cubic RuV₂Ta (F4̄3m)
functional: PET-OMat-S (machine-learned potential)
average volume per atom: 14.6 Å³ per atom

tetragonal AlLuSi (I4₁md)
functional: vdW-DF-cx
average volume per atom: 19.0 Å³ per atom

tetragonal RbClF (I4/mmm)
functional: r²SCAN+rVV10
average volume per atom: 23.9 Å³ per atom

orthorhombic ZnHgMg₂Te₄ (Pmm2), biaxial ε∥ = +1.6%, (100) plane
functional: r²SCAN+D3(BJ)
average volume per atom: 32.8 Å³ per atom

hexagonal Ag₃CuTi₂ (P6̄m2), biaxial ε∥ = -0.75%, (112̄0) plane
functional: vdW-DF-cx
average volume per atom: 15.5 Å³ per atom

rhombohedral GaRuSr₂ (R3m), at 1.5 GPa
functional: r2SCAN meta-GGA
average volume per atom: 31.2 Å³ per atom

monoclinic GaAl₂Zr₆C₃ (C2/m)
functional: r2SCAN meta-GGA
average volume per atom: 17.2 Å³ per atom

tetragonal Ni₃W (I4/mmm)
functional: r²SCAN+rVV10
average volume per atom: 11.5 Å³ per atom

rhombohedral PbVO₂ (R3̄m), +3% uniaxial strain parallel to [11̄00]
functional: r2SCAN meta-GGA
average volume per atom: 14.5 Å³ per atom

hexagonal MgP (P6̄m2)
functional: PET-MAD-S 1.6 (machine-learned potential)
average volume per atom: 18.9 Å³ per atom

chalcopyrite SnCdAs₂
functional: SG4
average volume per atom: 27.9 Å³ per atom

tetragonal Ru₂LaGeP (I4mm)
functional: mBEEF
average volume per atom: 17.5 Å³ per atom

orthorhombic Ni₂Ag₂CaSrSi₄ (C222)
functional: HSE06 hybrid DFT
average volume per atom: 17.7 Å³ per atom

YAgO2 (P2/m)
functional: r2SCAN meta-GGA
average volume per atom: 15.5 Å³ per atom

trigonal Al₂Ga₂PSb₃ (P3m1)
functional: r2SCAN meta-GGA
average volume per atom: 26.7 Å³ per atom

rhombohedral Cd₂YAsO₆ (R3)
functional: SevenNet-l3i5+D3(BJ) (machine-learned potential)
average volume per atom: 12.5 Å³ per atom